DFT results

Calculations on MgCdGe₂As₄ (I4̄) with GW (G₀W₀@r²SCAN) yield a theoretical band-gap energy of 1.20 eV.
With HSE06 hybrid DFT, we obtain for Fr₂TlGaF₆ (Fm3̄m) a theoretical band-gap energy of 6.19 eV.